PbSnSSe(010) (Cm, monoclinic), film thickness 18.8 Å / DFT (PBEsol) / surface energy: 0.38 J/m²
Ir5Rh3 (Cmmm, orthorhombic) / SG4 / density of states within about 0.4 eV of the Fermi level: 1.099 states/eV per atom
NiSn4 (P4/nbm), (100) surface, 9.4 Å film / HSE03 (remark: doubtful: it includes the strain energy of another functional's geometry) / surface energy: 0.64 J/m²
MoRu5 (Amm2, orthorhombic), W-for-Mo substitution, on 1 of 6 sublattice sites / MACE-MPA-0 (machine-learned potential) / substitution energy: 0.01 eV
Sn2HfSiO6 (R3) / rVV10 / formation energy: -2.40 eV per atom
MnSn2 (I4/mcm) / r2SCAN meta-GGA / lattice constant a: 6.748 Å / lattice constant c: 5.647 Å; vs experiment: a = 6.66 Å (tI12)
silver thiophosphate (Pmn21, orthorhombic), In-for-Ag substitution (site 1 of 2), on 1 of 12 sublattice sites / r2SCAN meta-GGA / substitution energy: 0.05 eV
BaRh6Si4 (P-6m2, hexagonal), Ge-for-Si substitution (9-fold site), on 1 of 12 sublattice sites / HSE06 hybrid DFT / density of states within about 0.4 eV of the Fermi level: 0.253 states/eV per atom
Sn5Ge3Si6 (P1, triclinic), neutral Ge-on-Si antisite (next to 1 Ge and 3 Sn), supercell size: 28 atoms / r2SCAN meta-GGA / mean outward shift of the defect site's first shell of neighbours: 0.036 Å / largest shift of a host atom: 0.042 Å
BaNi2Si(11-20) (R-3m, rhombohedral), film thickness 12.0 Å / r²SCAN+rVV10 / computed band gap: 0.00 eV
Ta3Fe8Sn (R3m, rhombohedral) / MS-PBEl / magnetic moment: 1.06 μB per atom
ordered Ga0.75Al0.25P0.25As0.75 (P3m1, trigonal), neutral Ga vacancy (next to 3 As and 1 P), supercell size: 32 atoms / PBEsol+SOC / largest spin moment on one atom: 0.207 μB / largest orbital moment on one atom, in size: 0.002 μB
MnRuCoSn(110) (F-43m, cubic), film thickness 8.6 Å / DFT-LDA / density of states within about 0.2 eV of the Fermi level: 1.096 states/eV per atom / spin polarisation near the Fermi level: 38.57 % / largest spin moment on one atom: 3.159 μB
CsRbCd2Sb2 (P4mm) / vdW-DF-cx / computed band gap: 0.00 eV
YRh4Si2 (P42/mnm, tetragonal), Sb-for-Si substitution, on 1 of 8 sublattice sites / r²SCAN+SOC (remark: doubtful: it includes the strain energy of another functional's geometry) / substitution energy: 1.30 eV
barium titanate (C2221, orthorhombic), P-for-O substitution (site 3 of 5), on 1 of 18 sublattice sites / r2SCAN meta-GGA / lattice constant a: 5.875 Å / lattice constant b: 9.959 Å / lattice constant c: 14.41 Å / mean distance from the doped site to its 2 nearest neighbours: 2.482 Å / change in volume per atom: 5.468 %